Calculated properties

Within LAK on r2SCAN geometries, an O atom (bonded to 1 In, 1 Ga and 1 Zn; 3.85 Å from the defect) at interstitial H (charge +1; as a hydroxyl; nearest metals Ga at 2.2 Å, Zn at 2.4 Å, Zn at 2.6 Å, Ga at 2.9 Å and In at 2.9 Å) in amorphous In-Ga-Zn oxide (In:Ga:Zn = 2:1:3) (remark: such values missed their lab check; a learned potential made the glass) is found to have an electric quadrupole coupling constant C_Q of the O-17 nucleus of 5.57 MHz. An O atom (bonded to 3 In and 1 Zn; to 2 In and 2 Zn without the defect; 3.14 Å from the defect) at an O vacancy (charge 0; the missing O was bonded to 3 In and 1 Zn; nearest metals In at 1.8 Å, In at 2.0 Å, Zn at 2.5 Å, In at 2.7 Å and In at 3.5 Å) in amorphous In-Zn-O with In:Zn = 1:3 was studied in HSE06 on r2SCAN geometries (remark: such values missed their lab check; a learned potential made the glass; it may ionize in a larger cell), where its electric quadrupole coupling constant C_Q of the O-17 nucleus equals 2.43 MHz. Within HSE06 on r2SCAN geometries, an O atom (of a hydroxyl; neighbours Ga at 1.87 Å (which has 4 O), Ga at 1.91 Å (4 O); H at 1.009 Å; 1.01 Å from the defect) at interstitial H (charge +1; as a hydroxyl; nearest metals Ga at 2.4 Å, Ga at 2.5 Å, Ga at 2.5 Å, Zn at 3.0 Å and Ga at 3.1 Å) in amorphous Ga-Zn-O with Ga:Zn = 5:1 (remark: such values missed their lab check; a learned potential made the glass; the sign means little, as η is near 1) is found to have an electric quadrupole coupling constant C_Q of the O-17 nucleus of 5.21 MHz and a quadrupole asymmetry parameter η of 0.77. Within HSE06 on r2SCAN geometries, an O atom (bonded to 1 In and 2 Ga; 3.11 Å from the defect) at an O vacancy (charge +2; the missing O was bonded to 1 In and 2 Ga; nearest metals Ga at 2.2 Å, Ga at 2.3 Å, In at 2.5 Å, Ga at 2.8 Å and Ga at 3.6 Å) in amorphous In-Ga-O with In:Ga = 1:1 (remark: such values missed their lab check; a learned potential made the glass) is found to have an electric quadrupole coupling constant C_Q of the O-17 nucleus of 4.34 MHz. An O atom (bonded to 1 In and 2 Ga at 1.91 to 2.17 Å) in amorphous In-Ga-O with In:Ga = 1:2 (defect-free, quenched sample 8) was studied in r2SCAN with semicore states (remark: such values missed their lab check; a learned potential made the glass), where its electric quadrupole coupling constant C_Q of the O-17 nucleus equals 5.22 MHz. An O atom (bonded to 2 In and 1 Ga at 1.83 to 2.20 Å) in amorphous phase of In-Ga-Zn-O with 10:1:1 cation stoichiometry (defect-free, quenched sample 5) was studied in LAK on r2SCAN geometries (remark: such values missed their lab check; a learned potential made the glass), where its electric quadrupole coupling constant C_Q of the O-17 nucleus equals 3.97 MHz. Within LAK on r2SCAN geometries, an O atom (bonded to 1 In and 2 Ga at 1.83 to 2.18 Å) (the lower in coupling of 2 such) in amorphous In-Ga-O with In:Ga = 1:5 (defect-free, quenched sample 6) (remark: such values missed their lab check; a learned potential made the glass) is found to have an electric quadrupole coupling constant C_Q of the O-17 nucleus of 4.75 MHz. Within LAK on r2SCAN geometries, an O atom (bonded to 2 In and 2 Ga at 1.89 to 2.47 Å) in amorphous phase of In-Ga-Zn-O with 3:2:1 cation stoichiometry (defect-free, quenched sample 8) (remark: such values missed their lab check; a learned potential made the glass) is found to have an electric quadrupole coupling constant C_Q of the O-17 nucleus of 3.83 MHz. Within r²SCAN, an O atom (bonded to 2 In and 2 Zn; to 2 In and 1 Zn without the defect; 3.29 Å from the defect) at an O vacancy with one H 2.5 Å away (charge -1; as H on metal; the missing O was bonded to 3 In; the metals nearest to the vacant site are In at 1.9 Å, In at 2.2 Å, In at 2.4 Å, In at 2.5 Å and Ga at 3.6 Å) in amorphous phase of In-Ga-Zn-O with 5:1:6 cation stoichiometry (remark: such values missed their lab check; a learned potential made the glass; it may ionize in a larger cell; metals trap two of the electrons, and in HSE06 such forms are almost never as stable as charge +1; includes a lasting rearrangement of the glass) is found to have an electric quadrupole coupling constant C_Q of the O-17 nucleus of 3.97 MHz and a quadrupole asymmetry parameter η of 0.16. Within LAK on r2SCAN geometries, an O atom (bonded to 3 In and 1 Ga; 3.93 Å from the defect) at an O vacancy holding one H (charge +1; as H on metal; the missing O was bonded to 3 In and 1 Ga; nearest metals In at 2.0 Å, In at 2.1 Å, Ga at 2.1 Å, In at 2.7 Å and Ga at 3.7 Å) in amorphous In-Ga-O with In:Ga = 3:1 (remark: such values missed their lab check; a learned potential made the glass) is found to have an electric quadrupole coupling constant C_Q of the O-17 nucleus of -2.17 MHz. Within LAK on r2SCAN geometries, an O atom (bonded to 2 Ga and 1 Zn; 3.91 Å from the defect) at an O vacancy holding two H (charge +2; as one H on metal and a hydroxyl; the missing O was bonded to 2 Ga and 1 Zn; nearest metals Ga at 1.7 Å, Ga at 1.9 Å, Zn at 2.3 Å, Zn at 2.7 Å and Ga at 3.4 Å) in amorphous Ga-Zn oxide (Ga:Zn = 1:1) (remark: such values missed their lab check; a learned potential made the glass) is found to have an electric quadrupole coupling constant C_Q of the O-17 nucleus of 4.48 MHz. An O atom (bonded to 3 Ga; to 4 Ga without the defect; 3.37 Å from the defect) at an O vacancy holding one H (charge -1; as H on metal; the missing O was bonded to 2 Ga and 1 Zn; nearest metals Ga at 1.3 Å, Ga at 1.7 Å, Zn at 2.1 Å, Ga at 3.0 Å and Ga at 3.5 Å) in amorphous In-Ga-Zn oxide (In:Ga:Zn = 1:4:1) was studied in LAK on r2SCAN geometries (remark: such values missed their lab check; a learned potential made the glass; metals trap two of the electrons, and in HSE06 such forms are almost never as stable as charge +1), where its electric quadrupole coupling constant C_Q of the O-17 nucleus equals 5.28 MHz. Within r²SCAN, an O atom (bonded to 1 In and 2 Ga; 2.58 Å from the defect) at interstitial H (charge -1; as H on metal; nearest metals In at 1.8 Å, Zn at 1.9 Å, Ga at 2.3 Å, In at 2.6 Å and In at 3.5 Å) in amorphous phase of In-Ga-Zn-O with 2:3:1 cation stoichiometry (remark: such values missed their lab check; a learned potential made the glass; usually not the lowest form at this charge; includes a lasting rearrangement of the glass) is found to have an electric quadrupole coupling constant C_Q of the O-17 nucleus of 5.46 MHz and a quadrupole asymmetry parameter η of 0.22. An O atom (bonded to 2 In, 1 Ga and 1 Zn; 2.71 Å from the defect) at interstitial H (charge +1; as a hydroxyl; nearest metals Zn at 2.4 Å, In at 2.5 Å, Zn at 2.7 Å, In at 2.8 Å and Ga at 2.8 Å) in amorphous phase of In-Ga-Zn-O with 3:1:2 cation stoichiometry was studied in HSE06 on r2SCAN geometries (remark: such values missed their lab check; a learned potential made the glass), where its electric quadrupole coupling constant C_Q of the O-17 nucleus equals 3.36 MHz. Within LAK on r2SCAN geometries, an O atom (bonded to 2 Ga and 2 Zn; 2.67 Å from the defect) at interstitial H (charge -1; as H on metal; nearest metals In at 1.9 Å, Ga at 1.9 Å, Zn at 2.0 Å, Ga at 3.1 Å and Ga at 3.3 Å) in amorphous In-Ga-Zn oxide (In:Ga:Zn = 1:3:2) (remark: such values missed their lab check; a learned potential made the glass; usually not the lowest form at this charge) is found to have an electric quadrupole coupling constant C_Q of the O-17 nucleus of -2.43 MHz. An O atom (bonded to 2 In and 2 Ga; 3.02 Å from the defect) at an O vacancy (charge 0; the missing O was bonded to 1 In and 2 Ga; nearest metals In at 1.5 Å, Ga at 1.6 Å, Ga at 2.4 Å, Zn at 2.7 Å and In at 3.4 Å) in amorphous phase of In-Ga-Zn-O with 3:1:1 cation stoichiometry was studied in HSE06 on r2SCAN geometries (remark: such values missed their lab check; a learned potential made the glass), where its electric quadrupole coupling constant C_Q of the O-17 nucleus equals 3.33 MHz. An O atom (bonded to 2 Ga and 1 Zn; 3.71 Å from the defect) at interstitial H (charge -1; as a hydroxyl; nearest metals Zn at 2.3 Å, Ga at 2.5 Å, Ga at 3.1 Å, Zn at 3.4 Å and Ga at 3.4 Å) in amorphous Ga-Zn-O with Ga:Zn = 2:1 was studied in LAK on r2SCAN geometries (remark: such values missed their lab check; a learned potential made the glass; metals trap two of the electrons), where its electric quadrupole coupling constant C_Q of the O-17 nucleus equals 4.71 MHz. Within HSE06 on r2SCAN geometries, an O atom (bonded to 3 Ga; 1.86 Å from the defect) at interstitial H (charge +1; as a hydroxyl; nearest metals Ga at 2.5 Å, Ga at 2.5 Å, Ga at 2.7 Å, Ga at 2.9 Å and Ga at 3.1 Å) in amorphous form of Ga$_{2}$O$_{3}$ (remark: such values missed their lab check; a learned potential made the glass; the sign means little, as η is near 1) is found to have an electric quadrupole coupling constant C_Q of the O-17 nucleus of -2.67 MHz. An O atom (bonded to 1 Ga and 2 Zn; 1.60 Å from the defect) at interstitial H (charge +1; as a hydroxyl; nearest metals Zn at 2.2 Å, Ga at 2.5 Å, Zn at 2.5 Å, Zn at 2.9 Å and Ga at 3.0 Å) in amorphous Ga-Zn-O with Ga:Zn = 1:2 was studied in LAK on r2SCAN geometries (remark: such values missed their lab check; a learned potential made the glass), where its electric quadrupole coupling constant C_Q of the O-17 nucleus equals 3.06 MHz. An O atom (bonded to 2 Ga and 2 Zn; 3.69 Å from the defect) at an O vacancy (charge 0; the missing O was bonded to 4 Zn; nearest metals Zn at 1.6 Å, Zn at 1.7 Å, Zn at 1.8 Å, Zn at 1.8 Å and Ga at 3.5 Å) in amorphous phase of In-Ga-Zn-O with 1:1:4 cation stoichiometry was studied in LAK on r2SCAN geometries (remark: such values missed their lab check; a learned potential made the glass), where its electric quadrupole coupling constant C_Q of the O-17 nucleus equals 1.70 MHz. Within LAK on r2SCAN geometries, an O atom (bonded to 2 In and 1 Ga; to 3 In and 1 Ga without the defect; 3.81 Å from the defect) at interstitial H (charge +1; as a hydroxyl; nearest metals Ga at 2.3 Å, In at 2.4 Å, Ga at 2.6 Å, In at 3.0 Å and In at 3.4 Å) in amorphous In-Ga-O with In:Ga = 2:1 (remark: such values missed their lab check; a learned potential made the glass) is found to have an electric quadrupole coupling constant C_Q of the O-17 nucleus of 3.40 MHz. An O atom (bonded to 2 In and 2 Zn; 2.63 Å from the defect) at interstitial H (charge -1; as H on metal; nearest metals In at 2.0 Å, In at 2.1 Å, In at 2.8 Å, In at 3.0 Å and Zn at 3.0 Å) in amorphous In-Zn-O with In:Zn = 2:1 was studied in HSE06 on r2SCAN geometries (remark: such values missed their lab check; a learned potential made the glass; usually not the lowest form at this charge; includes a lasting rearrangement of the glass), where its electric quadrupole coupling constant C_Q of the O-17 nucleus equals 2.98 MHz. An O atom (bonded to 3 In; 2.73 Å from the defect) at two interstitial H from a split H2 (charge 0; as one H on metal and a hydroxyl; the metals nearest to either H are In at 1.8 Å, Zn at 2.3 Å, In at 2.6 Å, In at 2.8 Å and In at 3.2 Å) in amorphous In-Zn oxide (In:Zn = 5:1) was studied in LAK on r2SCAN geometries (remark: such values missed their lab check; a learned potential made the glass), where its electric quadrupole coupling constant C_Q of the O-17 nucleus equals 3.00 MHz. An O atom (bonded to 2 In and 2 Zn; 3.48 Å from the defect) at interstitial H (charge -1; as a hydroxyl; nearest metals Zn at 2.3 Å, In at 2.6 Å, Ga at 2.8 Å, In at 2.9 Å and Zn at 3.0 Å) in amorphous In-Ga-Zn oxide (In:Ga:Zn = 5:1:3) was studied in r²SCAN (remark: such values missed their lab check; a learned potential made the glass; it may ionize in a larger cell; metals trap two of the electrons, and in HSE06 such forms are almost never as stable as charge +1), where its electric quadrupole coupling constant C_Q of the O-17 nucleus equals 4.03 MHz and its quadrupole asymmetry parameter η equals 0.33.